Calculated properties

| Compound | System | Functional | Remark | Areal density of Zr(film)–Cu(electrode) contacts [per nm²] | Shortest Zr(film)–Cu(electrode) distance [Å] | Average Zr(film)–Cu(electrode) bond length [Å] |
|---|---|---|---|---|---|---|
| orthorhombic (Pca2_1) Hf0.5Zr0.5O2(001) ferroelectric capacitor with Cu(110) electrodes at zero bias | 8 cation planes thick, ordered alloy, fcc Cu strained to fit the film, abrupt single-domain model, polarization counted from cubic fluorite, at the interface that the polarization points toward | r2SCAN+rVV10 | not checked against measurements; the film reconstructed here | 15.1 | 2.82 | 3.21 |